[SevenNet-l3i5 (machine-learned potential)] GeCSi8 (space group P1): formation energy from the elements = 0.12 eV per atom